{"compound": "In2Ga2AsP3", "space_group": "Pmm2", "method": "PBEsol", "remark": "without LO-TO splitting", "highest zone-center phonon [cm⁻¹]": 347}
{"compound": "silver bismuth oxide AgBi3O6", "space_group": "P2/m", "method": "r²SCAN", "remark": "without LO-TO splitting", "highest zone-center phonon [cm⁻¹]": 576}
{"compound": "Ti2ZnN MAX phase", "system": "-2.4% uniaxial strain parallel to [1-100]", "method": "r²SCAN", "remark": "without LO-TO splitting", "highest zone-center phonon [cm⁻¹]": 642}
{"compound": "SnSTe", "space_group": "P63mc", "system": "+1% uniaxial strain parallel to [1-100]", "method": "HSE06+D3(BJ)", "remark": "without LO-TO splitting", "highest zone-center phonon [cm⁻¹]": 298}
{"compound": "RhRu", "space_group": "Pm-3m", "system": "on the lattice of RhAl", "method": "PBEsol", "remark": "without LO-TO splitting", "highest zone-center phonon [cm⁻¹]": 204}
{"compound": "cadmium tin sulfide CdSnS2", "space_group": "C2/m", "system": "(001) biaxial strain, ε = -2.4%", "method": "CHGNet 0.3.0 (machine-learned potential)", "remark": "without LO-TO splitting", "highest zone-center phonon [cm⁻¹]": 222}
{"compound": "cobalt palladium germanide CoPdGe4", "space_group": "R-3m", "system": "(0001) biaxial strain, ε = -2%", "method": "r²SCAN", "remark": "without LO-TO splitting", "highest zone-center phonon [cm⁻¹]": 242}
{"compound": "calcium iridium rhodium oxide CaIrRhO6", "space_group": "P312", "system": "in the unit cell of BaIrRhO6", "method": "HSE06", "remark": "doubtful; without LO-TO splitting", "highest zone-center phonon [cm⁻¹]": 900}
{"compound": "RhAg4", "space_group": "I4/m", "system": "+2.4% uniaxial strain along [001], other dimensions held", "method": "PBEsol", "remark": "without LO-TO splitting", "highest zone-center phonon [cm⁻¹]": 174}
{"compound": "In5As4Sb", "space_group": "R3m", "system": "+1.5% uniaxial strain along [11-20]", "method": "PET-MAD-S 1.6 (machine-learned potential)", "remark": "without LO-TO splitting", "highest zone-center phonon [cm⁻¹]": 223}
{"compound": "MgCN2", "space_group": "I-4m2", "method": "r²SCAN", "remark": "without LO-TO splitting", "highest zone-center phonon [cm⁻¹]": 2130}
{"compound": "Al5P3Sb2", "space_group": "Imm2", "method": "PBEsol", "remark": "without LO-TO splitting", "highest zone-center phonon [cm⁻¹]": 429}
{"compound": "fluorite-type PtSn2", "space_group": "Fm-3m", "system": "+2% biaxial strain in the (111) plane", "method": "HSE06", "remark": "without LO-TO splitting", "highest zone-center phonon [cm⁻¹]": 146}
{"compound": "yttrium scandium indium nitride Y2ScInN4", "space_group": "Pmmm", "method": "r²SCAN", "remark": "without LO-TO splitting", "highest zone-center phonon [cm⁻¹]": 605}
{"compound": "cadmium mercury telluride Cd3HgTe4", "space_group": "R3m", "method": "SG4", "remark": "without LO-TO splitting", "highest zone-center phonon [cm⁻¹]": 156}
{"compound": "ZrVSb", "space_group": "I4/mmm", "method": "PET-OMat-S (machine-learned potential)", "remark": "without LO-TO splitting", "highest zone-center phonon [cm⁻¹]": 284}